{"compound": "ZnGaAsS", "space_group": "R3m", "method": "DFT (r2SCAN)", "remark": "signs depend on the cell's orientation", "Pockels coefficient (r33) [pm/V]": 2.25, "Pockels coefficient (r22) [pm/V]": -1.35, "Pockels coefficient (r51) [pm/V]": -0.99, "Pockels coefficient (r13) [pm/V]": -0.92}